Calculated properties

Sr₃PO₄N (Fmm2), compare: mixture by RPBE => V_RPBE 15.36 Å3/atom, RPBE formation energy -2.242 eV atom⁻¹
Ba₃PdO (barium palladium oxide) (Pnma), compare: mixture by RPBE => V_RPBE 32.44 Å3/atom, RPBE formation energy -1.138 eV atom⁻¹